Computed values

r2SCAN on HSE06 geometries run on bixbyite In2O3 (space group Ia-3), Cr on In's site, charge +1, spin 1, on the In site with 6 O at a mean 2.19 Å, about C2 symmetry, nucleus: Cr with 6 O at 1.90 to 2.12 Å, part of the defect and with the most spin (remark: transition-metal guests' couplings missed their lab check; the orbital term is left out, and may be large; in a test radical the isotropic part was over 25% off the all-electron value) finished: axial part (A∥ − A_iso)/2 of the ⁵³Cr hyperfine tensor = -6.31 MHz
r2SCAN+rVV10 run on free-standing HfO2 slab (parent phase: non-polar orthorhombic Pbcn, orientation: (100), cation layers: 5), indexed with a = 4.9 Å, b = 5.7 Å, c = 5.2 Å, no adsorbates (remark: not checked against measurements) finished: surface energy per unit area (mean of both faces) = 2.35 J m⁻², ΔE_tot w.r.t. the bulk P21/c phase = 990.4 meV per cation, bulk energy of the parent phase with respect to monoclinic P21/c bulk = 120.4 meV per cation, vacuum-level difference ΔE_vac between the two sides (absolute value) = 0.00 eV
r2SCAN on r2SCAN+rVV10 geometries run on low-k organosilicate glass (SiCOH) with a 1:3 CH3:Si ratio (Si30C10O55H30 supercell), reaction Si-O + HCl → Si-Cl + H-O of one molecule with one Si-O bond, at a typical Si–O–Si linkage of 137°, breaking bond 1.62 Å, target Si bonded to 4 O, leaving O to 2 Si (remark: not checked against measurements; the glass is a bond-switching model) finished: ΔE(free molecule + empty glass → pre-reaction complex) = 0.05 eV
r2SCAN+rVV10 run on ZrCl4 adsorbed on bare bixbyite-structured Y2O3(111), adsorbed without dissociation, 0.52/nm² finished: net Bader charge of the adsorbate = -0.40 e, adsorption-induced change in vacuum level, ΔE_vac = 0.49 eV
PBEsol on HSE06 geometries run on commensurately strained Al0.5Ga0.5N on (0001) GaN, mean line of the regular Al atoms inside the Al0.5Ga0.5N in a stack (remark: one small model of the interface; the alloy is an ordered stand-in; the frozen core made Al's shifts 12% off in test molecules) finished: standard deviation of per-atom Al 2p shifts in the initial-state approximation = 0.04 eV
r2SCAN-D4//PBE0-D3(BJ) run on gas-phase reaction SnH3(NHtBu) → SnH3(NH2) + Me2C=CH2 (remark: not checked against measurements) finished: molar enthalpy of reaction, Δ_rH_m, at 298 K = 60.8 kJ mol⁻¹
ωB97X-D3(BJ) run on gaseous GeH3F, name: fluorogermane finished: net Hirshfeld charge on the Ge atom = 0.41 e, per-atom H Hirshfeld charge = -0.05 e, net Hirshfeld charge on the F atom = -0.26 e
DFT-PBEsol run on hydrogen at the Σ7 (321)[-111] symmetric tilt grain boundary in fcc rhodium, 1 solute atom per 0.81 nm² (remark: only its sign in r2SCAN was checked against measurements) finished: Rice-Wang change in work of separation per solute atom, solute at its most stable site on either fracture surface (negative if embrittling) = -0.60 eV
transition-state theory on HSE06-D3(BJ)//r2SCAN+rVV10 run on a-Al2O3 (7.2 OH/nm²), W(CO)6 adsorbed on a full inhibitor layer of (dimethylamino)trimethylsilane (bound by SiMe3(NMe2) + H* → SiC3H9* + C2H7N; 2.7 per nm²), slab cell with a surface area of 1.11 nm² (remark: not checked against measurements; one patch of a glass that a learned potential made; the slab has a lower form; with estimated vibrations) finished: Arrhenius activation energy of molecular desorption at 250 °C = 0.62 eV, log10 of the first-order rate constant for molecular desorption in s⁻¹ at 150 °C = 9.1, log10 of the first-order rate constant for molecular desorption in s⁻¹ at 250 °C = 10.6, log10 of the first-order rate constant for molecular desorption in s⁻¹ at 350 °C = 11.5
rev-vdW-DF2//r2SCAN+rVV10 run on Ti(C5Me5)(OMe)3 adsorbed on α-cristobalite SiO2(101) with 4.9 single silanols per nm², adsorbed without dissociation, 0.61/nm² (remark: the same calculation in r2SCAN+rVV10 missed its lab check) finished: adsorption energy E_ads (negative = exothermic) = -1.14 eV
ωB97M-V//r2SCAN+rVV10 run on HfF4(s) (space group C2/c), etch reaction HfF4(s) + H(Me2amd)(g) → HfF3(Me2amd)(g) + HF(g) (Me2amd = N,N'-dimethylacetamidinate) (remark: only r2SCAN+rVV10 has a lab check's verdict) finished: ΔE_overall per atom removed = 2.92 eV
transition-state theory on RPBE//r2SCAN+rVV10 run on unpassivated InP(110) surface, etch step *In + *PH2 + HCl(g) → *In-Cl + PH3(g) (HCl turning PH2 into PH3; once the site has reacted with 2 HCl), A = 1.47 nm² per surface cell (remark: not checked against measurements; a higher saddle may lie on the way; the barrier may be largely the molecule's release from another site; the reference surface relaxed to a lower form) finished: log10 of the rate per empty site in s⁻¹ for gas-phase reactant at 1 Torr crossing the barrier at 25 °C = -5.7, log10 of the rate per empty site in s⁻¹ for gas-phase reactant at 1 Torr crossing the barrier at 250 °C = -2.4, log10 of the rate per empty site in s⁻¹ for gas-phase reactant at 1 Torr crossing the barrier at 600 °C = -0.6
DFT-HSE06 run on diamond cubic Si, V_Si-V_Si pair, charge -1, spin 1/2, about Cs symmetry, nucleus: Si with 4 Si at 2.35 to 2.37 Å, 8.86 Å from the atom with the most spin, mean of 2 alike (remark: the ground state is unsure; may not be the lowest state of this charge; may be spin-contaminated; not the lowest state that a search found; the isotropic part lacks core polarization) finished: isotropic hyperfine interaction with the ²⁹Si nucleus = 26.0 MHz, silicon-29 dipolar hyperfine coupling constant (A∥ − A_iso)/2 = 3.93 MHz
r2SCAN+rVV10//rev-vdW-DF2 run on the reaction CH3OH* → CH3* + OH* on W(110) (remark: not checked against measurements) finished: surface reaction energy ΔE, each adsorbate in its own cell = -2.13 eV
DD-PBE0 run on H at an interstitial site in amorphous In-Ga-Zn oxide (In:Ga:Zn = 1:4:1 at. ratio), EF at the CBM, referenced to ½H2 (remark: a learned potential made the glass; not checked against measurements) finished: sample-to-sample standard deviation of E_form at the most favourable site, charge state +1 = 0.19 eV, sample-to-sample spread (1σ) in the formation energy at the most stable site for charge -1, taking only the hydride form for charge -1 = 0.27 eV
DFT (LDA) run on polar orthorhombic Hf0.75Zr0.25O2 (S.G. 29, Pca21), 1.56% O site vacancies, uncompensated, zero external stress, single Hf24Zr8O63 SQS cell, concerted ferroelectric switching by O migration across the cation layers via Pbcm (remark: the same calculation in r2SCAN+rVV10 missed its lab check; real films switch at far lower fields) finished: forward intrinsic coercive field (maximum-slope estimate from the switching path) = 17.5 MV/cm, Ec,int from the path's maximum slope, backward direction = 17.6 MV/cm
rev-vdW-DF2 run on layer of NH2 adsorbed on the silicon-terminated (021) face of C49-TiSi2 (indexed with a < c < b), lateral cell area: 1.36 nm² (remark: the surface itself rearranges; lies above a mixture of thinner and denser layers in rev-vdW-DF2) finished: electron work function at a surface coverage of 8.8 nm⁻² = 2.79 eV, mean Bader charge per adsorbate at 8.8 per nm² = -0.77 e
transition-state theory on PBE0-D3(BJ) run on the gas-phase reaction Bi(OEt)3 → Bi(OH)(OEt)2 + C2H4 (remark: not checked against measurements) finished: decadic logarithm of k∞ in s⁻¹ at a temperature of 200 °C = -13.8, decadic logarithm of k∞ in s⁻¹ at a temperature of 300 °C = -9.0, decadic logarithm of k∞ in s⁻¹ at a temperature of 400 °C = -5.6
PBEsol ΔSCF on r2SCAN+rVV10 geometries run on bare amorphous InGaZnO4, surface In atom (bonded to 4 O, and to N of the adsorbate; 1.1 Å below the adsorbate-free surface's top heavy atom) beside intact adsorbed Hf(NMe2)4, coverage 0.86 per nm² (remark: its lab check passed, but had no case like this; one small patch, and a learned potential made the glass; partly dissociated, with a bond stretched by over 18%; its calibration, in a metal, may not carry over) finished: In 3d5/2 binding energy (referenced to the vacuum level of the adsorbate-free surface, calibrated to one measured line) = 450.02 eV
optB88-vdW//rev-vdW-DF2 run on the reaction CH3C(C)CH2* → CH2C(C)CH2* + H* on Al-terminated Al3Ta(110) (remark: the same calculation in rev-vdW-DF2 missed its lab check) finished: activation energy from the adsorbed reactant = 1.30 eV
harmonic transition-state theory on RPBE//rev-vdW-DF2 run on reaction C2H2* → 2 CH* on Al-terminated θ-CuAl2(001) (remark: the surface itself rearranges) finished: base-10 logarithm of the forward reaction rate constant in s⁻¹ at 200 °C = -0.7, base-10 logarithm of the forward reaction rate constant in s⁻¹ at 300 °C = 1.7, base-10 logarithm of the forward reaction rate constant in s⁻¹ at 400 °C = 3.4, log10(k_rev/s⁻¹) at 300 °C, per site at unit coverages = -5.9, log10 of the reactive sticking probability at 300 °C = -0.4
PBE0-D3(BJ)/SMD//B3LYP-D4 run on aqueous-phase rupture of the Si–O linkage by the HF/H3O⁺ pair in zirconium silicate modeled as the cluster Si(OH)3-OZr(OH)3, 3 additional explicit water molecules, 1 M preassociated etchant, associative pathway (remark: this method missed its lab check; the metal has fewer neighbors than in many solids, so may react far more easily than its film; the metal may hold too few waters; forms with a further bridge, which can be much lower, were left out) finished: Gibbs energy of activation at 25 °C taken as the largest increase from the reactants or any preceding minimum = 49.4 kJ mol⁻¹, log₁₀(k_TST/s⁻¹) per bond (25 °C, [preassociated etchant] = 1 M) = 4.1
rev-vdW-DF2 run on CH3C(O)NCH2 adsorbed on the Ru (0001) facet finished: ΔZPVE on adsorption = 0.05 eV, net Bader charge of the adsorbate = -0.64 e, work function change upon adsorption at one adsorbate per 1.02 nm² = -0.94 eV, highest harmonic wavenumber of the adsorbate = 3072 1/cm
r2SCAN+rVV10 run on shorted metal-ferroelectric-metal structure of Pca2_1 Hf0.5Zr0.5O2(001) with Re(0001) as top and bottom electrodes, 8 cation planes thick, ordered alloy, hcp Re strained to fit the film, abrupt single-domain model, polarization counted from cubic fluorite, at the interface that the polarization points away from (remark: not checked against measurements; the electrode is strained by up to 5.5%) finished: interlayer spacing between the last cation layer of the film and the first electrode layer = 2.72 angstrom, buckling of the interfacial electrode plane = 0.05 angstrom, Bader charge per unit area of the electrode half nearer the interface = 2.78 e/nm², mean Bader charge on the outermost oxygen atoms of the film = -1.19 e, maximum height of the film's O atoms above its outermost cation plane = 1.32 angstrom